First-principles data

crystal	symmetry	method	result
In2Rh2Mg	Imma	r²SCAN	C11 197 GPa; C12 64.7 GPa; C13 49.6 GPa; C22 227 GPa; C23 52.5 GPa; C33 161 GPa
Nb4Ni2C	Fd-3m	r²SCAN	Nb 4d projected DOS at the Fermi level (states/eV per Nb atom) 1.12; Ni 3d projected DOS at the Fermi level (states/eV per Ni atom) 1.01; C 2p projected DOS at the Fermi level (states/eV per C atom) 0.14
NiSr2PoO6	C2/m	r2SCAN+U	largest sphere-integrated spin magnetic moment 1.65 μB
C28H32N6	P-1	r2SCAN+rVV10	minimum C–H interatomic distance 1.08 Å; minimum C–N interatomic distance 1.34 Å
Ga2In2Sr	I4/mmm	r²SCAN	C11 70.6 GPa; C12 45.4 GPa; C13 28.4 GPa; C33 100 GPa; C44 29.0 GPa; C66 24.9 GPa
ThCu2NaCl8	P-1	r2SCAN+rVV10	magnetic moment 0.0 Bohr magnetons per atom
Ru3Ti2Zr	P4/mmm	r²SCAN	average volume of zirconium atoms by Bader partitioning 12.6 Å3; average volume of titanium atoms by Bader partitioning 9.3 Å3; average volume of ruthenium atoms by Bader partitioning 20.3 Å3
CuRaO2	Cmcm	r²SCAN	magnetic moment 0.0 Bohr magnetons per atom